Calculated properties

formula & symmetry & system & functional & remark & isotropic ¹¹⁹Sn hyperfine coupling constant A_iso [MHz] & ¹¹⁹Sn dipolar hyperfine coupling T (A∥ = a_iso + 2T) [MHz] \\
\hline
rutile SnO2 & P42/mnm & Cd on Sn's site, charge 0, spin 1, about D2h symmetry, nucleus: Sn with 6 O at 2.06 Å, 3.72 Å from the atom with the most spin, mean of 4 alike & hybrid DFT (HSE06) & the isotropic part lacks core polarization & 9.29 & -0.25 \\